Calculated properties

compound; space group; method; remark; result
tetragonal FeRh2Sn; I4/mmm; optB88-vdW; -; "spin moment per Rh atom 0.39 Bohr magnetons; spin moment per Fe atom 3.12 Bohr magnetons"
pyrite-type RhSe2; Pa-3; SCAN; -; spin moment per Rh atom 0.00 Bohr magnetons
CsCl-type HoRh; -; revTPSS; 4f moments left out; spin moment per Rh atom 0.00 Bohr magnetons